Simulation summary

Q: What does r2SCAN meta-GGA give for rhombohedral palladium copper selenide Pd₃CuSe₆ (R3, #146)?
A: The N(E) within ~0.4 eV of EF is 0.418 states/eV per atom.

Task: estimate the rMS-RPBEl result for Au5CuBi (P4/mmm).
Answer: N(E) within ~0.4 eV of EF 0.360 states/eV per atom

Task: estimate the revPBE0 result for Mn substituting for Ag in RbKAg2Te2 (P-3m1) (1 in 8).
Answer: calculated widest gap in the density of states around EF 0.881 eV, total magnetization of the cell 4.005 μB and highest spin moment of any atom 4.005 μB

Q: What does DFT-LDA give for the (11-20) surface of IrRhNi2Al4 (R-3m) (10.4 Å film) (remark: doubtful: it includes the strain energy of another functional's geometry)?
A: The surface energy γ is 1.82 J m⁻².

Q: What does rev-vdW-DF2 give for tetragonal lutetium copper arsenide LuCuAs₂(100) surface (P4/nmm, #129) (film 9.5 angstroms in thickness) (remark: doubtful: it includes the strain energy of another functional's geometry)?
A: The surface energy γ is 1.35 J m⁻².

Q: What does HSE12s+SOC give for the (110) surface of Zr2NbIn (P4/mmm) (5.0 Å film) (remark: doubtful: it includes the strain energy of another functional's geometry)?
A: The surface energy γ is 1.73 J m⁻².

Q: What does PBEsol+DMFT give for Nb substituting for Ta in TaMo2CrN2 (P4mm) (1 in 4)?
A: The largest local d moment surviving at long times in the paramagnet is 1.972 μB and the maximum equal-time d-shell moment is 2.587 μB.

Q: What does rev-vdW-DF2 give for Au substituting for Se in beta-InSe (P63/mmc) (1 in 16) (remark: doubtful: the moment doesn't fit the electron count, so bands are partly filled on this k-mesh)?
A: The total magnetization of the cell is 0.781 μB and the highest spin moment of any atom is 0.079 μB.